Simulation summary

1. a-SiO2 (4.1 F/nm²), surface Si atom (bonded to 4 O, and to N of the adsorbate; 3.1 Å below the adsorbate-free surface's top heavy atom) beside intact adsorbed BuNH2, adsorbed at an areal density of 0.69/nm²: HSE06 ΔSCF on r2SCAN+rVV10 geometries (remark: its lab check passed, but had no case like this; one small patch, and a learned potential made the glass; the surface is metastable, as it has a lower form) Si 2p3/2 BE (vs. E_vac of the adsorbate-free surface, one-point calibration to experiment) 109.37 eV, Si 2p3/2 BE shift from the substrate signal -0.20 eV
2. Si (elemental silicon), iron-carbon pair (Fe_{i}–C_{Si}), spin-polarized, total moment 3 μB at charge state +1 and 2 μB at charge state 0, not the lowest-energy structure but a metastable one at charge state +1: DD-r2SCAN (remark: the pair isn't bound at some charges; such values missed their lab check) vertical luminescence energy for conduction-band electron capture, initial defect charge +1 0.53 eV, vertical photoionization energy for electron emission from charge state 0 0.74 eV, vertical emission energy for recombination of a valence band hole with the defect in charge state 0 0.41 eV, vertical photoionisation energy for hole release from charge state +1 0.62 eV
3. wet-etch step in which aqueous HF2⁻ with NH4⁺ cleaves the Ge-Ge bond of GeH(OH)2-GeH3 (cluster model of Ge), 3 additional explicit water molecules, 1 M preassociated etchant, associative pathway: LC-ωPBE-D3(BJ)/SMD//B3LYP-D4 (remark: this method missed its lab check) ΔG of the product complex vs. separated reactants (25 °C) -1.7 kJ/mol
4. ZrSiO4 (I41/amd), Y on Zr's site next to Y on Zr's site, charge -1, spin 1/2, about Cs symmetry, nucleus: O with 1 Si at 1.68 Å and 2 Y at 2.34 to 2.47 Å, with the most spin: PBEsol on HSE06 geometries ¹⁷O A_iso -14.1 MHz, anisotropic part b of the ¹⁷O hyperfine interaction (A∥ = a_iso + 2b) -60.4 MHz, C_Q(¹⁷O) -5.75 MHz, Voronoi atomic spin population ρ 0.412 electrons
5. reaction Hf(N(CH3)2)4(g) + Si2H6(g) → Hf(N(CH3)2)3(SiH3)(g) + SiH3N(CH3)2(g): ωB97X-D3(BJ) molar activation entropy from infinitely separated reactants along the singlet reaction path at 1 bar and 298 K -224.6 J/(mol K), ZPE correction to the singlet barrier height measured from the isolated reactants 17.3 kJ/mol
6. InGaZnO4 (amorphous, surface OH: 6.9 nm⁻²), band of the bend of OH bonded to Ga and In (mixed with the scissor of SiH2 bonded to two O; the 2nd highest in wavenumber of 5 such; one mode per cell) at the reacting site after the step O-SiH2(NEt2)* + H2O → O-SiH2(OH)* + HNEt2 (earlier: SiH2(NEt2)2 binds at O-H and loses NEt2 as HNEt2), cell covering 1.2 square nanometres: rev-vdW-DF2 (remark: such values missed their lab check in r2SCAN+rVV10; one small patch, and a learned potential made the glass; the product may have lower forms) wave number (harmonic) 941 cm^-1
7. the aqueous cleavage of the Nb-O bond of NbO(OH)2-ONbO(OH)2 (a cluster model of Nb2O5) by H2O2 (keeping its O-O bond), 3 further explicit waters, etchant at 1 mol/L, a path on which the metal first binds the new group: ωB97M-V/SMD//B3LYP-D4 (remark: this method missed its lab check; another path, with a much lower barrier, may be taken instead; rough, as its top isn't a saddle; the metal has fewer neighbors than in many solids, so may react far more easily than its film; the metal may hold too few waters; ωB97M-V's barriers on metals are below measured ones; forms with a further bridge, which can be much lower, were left out) Gibbs free energy barrier at 25 °C (largest rise from the reactants or any preceding minimum) 36.4 kJ/mol, base-10 logarithm of the per-bond Eyring rate in s⁻¹ at 25 °C and an etchant concentration of 1 mol L⁻¹ 6.4
8. amorphous Ga-Zn oxide (Ga:Zn = 1:2), O atom (bonded to 4 Zn; 2.70 Å from the defect) at an O vacancy holding one H (charge +1; as H on metal; the missing O was bonded to 1 Ga and 3 Zn; nearest metals Ga at 1.7 Å, Zn at 2.2 Å, Zn at 2.3 Å, Zn at 2.6 Å and Zn at 3.4 Å): r²SCAN (remark: not checked against measurements; a learned potential made the glass; without the cell's charged background, about 0.2 eV higher per unit of positive charge; with the core hole its sign may differ) O 1s BE shift (initial state only) vs. mean O BE of the defect-free film -0.24 eV, initial-state ΔBE(O 1s) vs. the same atom without the defect 0.46 eV